Simulation summary

MACE-MPA-0 (machine-learned potential) predicts that Nb4Rh4SbAs3 in P-43m has a B0 of 166 GPa.
LDA gives YAlO3 in P21/m a B0 of 152 GPa. Measurements on YAlO3 (GdFeO3-type perovskite, Pnma) find a bulk modulus of 192 GPa (isothermal, from high-pressure compression).
MACE-MPA-0+D3(BJ) (machine-learned potential) predicts that AsSeCl in P21/m has a B0 of 21 GPa.
PBEsol predicts that Cu3AuI4 in P-43m has a B0 of 48 GPa.
PBEsol predicts that In2Ga3Sb2As3 in Imm2 has a B0 of 55 GPa.
HSE06 predicts that WRuCoNi in Pmmm (remark: doubtful) has a B0 of 263 GPa.
PBEsol gives CsRbAu2H6 in I-4m2 a B0 of 16 GPa.
WC predicts that LaCu4In in F-43m has a B0 of 105 GPa.
Stillinger-Weber (force field) gives Hg6S2Te3Se in Cm a B0 of 49 GPa.
PBEsol gives antiperovskite La3AlC a B0 of 60 GPa.
PBEsol predicts that Ta2WTi2 in I4mm has a B0 of 174 GPa.
PBEsol gives ZrInZn2 in I-4m2 a B0 of 94 GPa.
PET-MAD-S 1.6 (machine-learned potential) gives IrB2 in Pmmn a B0 of 248 GPa.
PBEsol gives Cs2Al2Sb2S in C2/m a B0 of 23 GPa.
PBEsol gives CdZn5S4Te2 in P3m1 a B0 of 62 GPa.
PBEsol+SOC predicts that ZrCu2Sn in Fm-3m has a B0 of 131 GPa.